{"formula": "YMo2B6", "sg": "P6/mmm", "xc": "PBEsol", "lowest zone-centre optic mode frequency (negative when imaginary) [cm-1]": 165.9}
{"formula": "orthorhombic Bi₂SO₆", "sg": "Ccce", "xc": "PBEsol", "remark": "without LO-TO splitting", "highest Γ-point phonon frequency [cm-1]": 1096}